Calculated properties

PBEsol predicts that the Cd4HgS4Se(11-20) surface (R3m, #160) (6.2 Å film) has an IP of 5.7 eV.
r2SCAN+D3(BJ)-ATM gives a two-dimensional crystal of MoSSe (Pmmn, #59) (1 layer) an IP of 5.8 eV.
LDA predicts that the chalcopyrite BeGeN2(110) surface (7.4 Å film) has an IP of 6.0 eV.
LDA gives the ZnInPS(11-20) surface (R3m, #160) (12.0 Å film) an IP of 5.6 eV.
rVV10 gives a two-dimensional crystal of MgBrAt (C2/m, #12) (2 layers) an IP of 5.9 eV.
HISS gives the In3Ga2As4Sb(11-20) surface (R3m, #160) (4.2 Å film) an IP of 5.8 eV.
HSE06 gives the GaNbO4(110) surface (Pnc2, #30) (8.5 Å film) an IP of 9.3 eV.
PBEsol predicts that a (100)-oriented film of KLiS (about 13 Å thick, with Rb for the outermost K) has an IP of 3.8 eV.
rMS-RPBEl gives a (001)-oriented film of LiYbO2 (about 7 Å thick) (remark: 4f levels left out) an IP of 4.7 eV.
r2SCAN predicts that the CaCu2S2(11-20) surface (P-3m1, #164) (15.4 Å film) has an IP of 4.0 eV.
r2SCAN predicts that the (11-20) surface of Cs2PbF6 (P-3m1) (9.6 Å film) has an IP of 8.6 eV.
HISS predicts that the GdCuOSe(100) surface (P4/nmm, #129) (7.8 Å film) has an IP of 4.4 eV.
r2SCAN predicts that the (010) surface of AgCd2GaSe4 (Cm) (6.3 Å film) has an IP of 5.6 eV.
HISS gives the Rb4SSe(101) surface (P4/mmm, #123) (9.0 Å film) an IP of 3.7 eV.
r2SCAN gives the Cu2HfS2Se(001) surface (C2/m, #12) (19.9 Å film) an IP of 4.6 eV.
N12 predicts that the HgZn3Se4(11-20) surface (P3m1, #156) (10.1 Å film) has an IP of 5.3 eV.